Simulation summary

r2SCAN run on amorphous InGaZnO₄ generated with a cooling rate of 270 K/ps, O atom (neighbours Ga at 1.79 Å (which has 4 O), Zn at 1.91 Å (4 O), Zn at 1.92 Å (4 O); 2.41 Å from the defect) at interstitial H (charge 0; as H on metal; nearest metals Zn at 1.8 Å, Zn at 2.0 Å, In at 2.3 Å, Ga at 2.7 Å and Ga at 3.1 Å) (remark: a learned potential made the glass; this form is never the stable one in HSE06) finished: site-projected s spin magnetisation (PAW sphere) = 0.004 electrons, p-electron spin moment of the atom within its PAW sphere = 0.077 electrons